Simulation summary

amorphous InGaZnO_x (In/Ga/Zn molar ratio 1/1/4), Ga atom (bonded to 4 O; 3.81 Å from the defect) at an O vacancy (charge 0; the missing O was bonded to 1 In, 1 Ga and 2 Zn; nearest metals Ga at 1.6 Å, Zn at 1.7 Å, In at 2.4 Å, Zn at 2.6 Å and Zn at 3.3 Å); r2SCAN (remark: not checked against measurements; a learned potential made the glass; with the core hole its sign may differ); initial-state Ga 1s binding-energy shift (relative to its element's mean in the defect-free film): 0.43 eV; initial-state Ga 1s binding-energy shift (relative to the same atom without the defect): -0.09 eV
zinc-blende GaP (F$\bar{4}$3m), Zn at the Ga position (Zn$_{Ga}$), charge -1, no free-carrier scattering, 1e20 defects/cm³; PBEsol (partly with r2SCAN force constants) + T-matrix and Boltzmann transport (remark: the same calculation in r2SCAN missed its lab check on dopants that give free carriers); mean phonon-defect scattering rate from the mass change alone (0.5 THz): 4.3e-05 ns⁻¹; mean phonon-defect scattering rate from the mass change alone (1 THz): 0.00080 ns⁻¹; mean phonon-defect scattering rate from the mass change alone (1.5 THz): 0.0054 ns⁻¹; mean phonon-defect scattering rate from the mass change alone (2 THz): 0.029 ns⁻¹; mean phonon-defect scattering rate from the mass change alone (3 THz): 0.46 ns⁻¹
C$_{2}$H$_{6}$_ads on ruthenium (0001); RPBE//rev-vdW-DF2 (remark: the same calculation in rev-vdW-DF2 missed its lab check); adsorption energy (negative if bound): 0.26 eV; formation energy (against CH4(g) and H2(g)): 1.09 eV
cluster of 6 Sb atoms on the bare GaN(10$\bar{1}$0) surface, lowest flat-lying form; r2SCAN+rVV10 (remark: the flat form isn't level); shortest Sb-Sb distance within the cluster: 2.81 Å; shortest distance to a surface N atom: 2.12 Å; net Bader charge on the cluster: 1.16 e; net Hirshfeld spin moment on the cluster: 0.0 μB; adhesion energy against the free cluster frozen in this shape (positive if bound): 9.86 eV
GaAs (F-43m) at a substitutional Sn doping level of 3.4×10²⁰ cm⁻³ (Ga-site dopant fraction x = 1.56%), periodic array of neutral dopants, at the undoped r2SCAN lattice, no spin-orbit coupling; r2SCAN (remark: not checked against measurements); Fermi level above the conduction band edge (undoped host with as many electrons in rigid bands): 0.624 eV; density of states at the Fermi level (undoped host with as many electrons in rigid bands): 2.4e+21 per eV per cm³
a-SiO$_{2}$ with an OH site density of 4.1 sites/nm², reaction O-H* + HfCl4 → O-HfCl3* + HCl at a full inhibitor layer of acetic acid (bound by AcOH + OH* → C2H3O2* + H2O; 3.4 per nm²), less one molecule per cell,, 1.45 nm² cell, gas at 10 Pa; transition-state theory on r2SCAN+rVV10 (remark: not checked against measurements; one patch of a glass that a learned potential made; the slab has a lower form; with estimated vibrations); Arrhenius activation energy of the reaction from the adsorbed state (250 °C): 0.76 eV; log10 of the prefactor of the reaction from the adsorbed state in s⁻¹ (250 °C): 13.1; log10 of the rate constant of the reaction from the adsorbed state in s⁻¹ (250 °C): 5.8; log10 of the reverse rate constant in s⁻¹ (250 °C): 10.8; log10 of the reaction probability per collision (250 °C): -0.2
InGaZnO$_{4}$ (amorphous, 6.9 surface OH per nm²), Al atom (bonded to 3 C, and to O of the surface) of intact adsorbed AlEt3, coverage 0.86 per nm²; r2SCAN on r2SCAN+rVV10 geometries (remark: one small patch, and a learned potential made the glass; the surface is metastable, as it has a lower form; at best metastable, as a reacted form is lower); Bader charge of Al (ground state): 2.31 e; Bader charge of Al (with the core hole, counting its charge): 2.38 e; adsorbate's gain of Bader electrons with the core hole (which overstates the charge transfer): 0.14
gas-phase dissociative ionization e⁻ + GeH(vinyl) → Ge(vinyl) + H⁺ + 2 e⁻; PBE0-D3(BJ)//ωB97X-D3(BJ) (remark: not checked against measurements); thermochemical threshold energy at 0 K: 16.46 eV
aqueous NH$_{3}$ + Ta(O)(OH)$_{2}$(OTa(O)(OH)$_{2}$) reaction that gives Ta(O)(OH)$_{2}$(NH$_{2}$) + Ta(O)(OH)$_{3}$, undissociated molecules at 1 mol/L in pure water, no explicit solvent; LC-ωPBE-D3(BJ)/SMD//B3LYP-D4 (remark: checked against only a few measurements); Gibbs energy of reaction at 25 °C: 62.2 kJ/mol
NiCl2 adsorbed on Ni/Si-terminated NiSi(111); r2SCAN+rVV10//rev-vdW-DF2 (remark: the same calculation in rev-vdW-DF2 missed its lab check on binding energies); harmonic free energy of adsorption at 10 Pa (200 °C): -2.74 eV; harmonic free energy of adsorption at 10 Pa (300 °C): -2.48 eV; harmonic free energy of adsorption at 10 Pa (400 °C): -2.22 eV
a-HfO$_{2}$ with an OH site density of 6.7 sites/nm², reaction toluidine → toluidine* (which only swaps a proton with the surface; toluidine = p-toluidine), 1.19 nm² cell, gas at 10 Pa; transition-state theory on rev-vdW-DF2//r2SCAN+rVV10 (remark: this method missed its lab check on sticking probabilities; one patch of a glass that a learned potential made; the step only swaps a proton, and leaves the molecule whole); Arrhenius activation energy of the reaction from the adsorbed state (250 °C): 1.14 eV; log10 of the rate constant of the reaction from the adsorbed state in s⁻¹ (250 °C): 2.1; log10 of the forward rate per site in s⁻¹, ignoring the reverse reaction (250 °C): -1.0
bare W(110) substrate, ordered monolayer of the sulfonic acid C6H6O3S (R-SO3H → RSO3* + ½ H2, R = phenyl); r2SCAN+rVV10 on rev-vdW-DF2 geometries (remark: this kind of calculation missed its lab check); packing density with the lowest energy per molecule (out of 3.54, 4.04 and 4.72): 4.72 molecules/nm²